HISS gives interstitial oxygen close to the interface between Al2SiO5 and GaN(0001) (1.3 Å into the GaN from interface 2, the N face, (000-1), of GaN against Al2SiO5, bonded to 4 Ga at charge +2, bonded to 3 Ga at charge -2, Fermi level at the VBM of GaN, against O2 molecules) (remark: one site in one model; includes a wider rearrangement of the stack; not checked against measurements) a formation energy, charge state -1 of 3.55 eV and a formation energy, charge state -2 of 6.43 eV.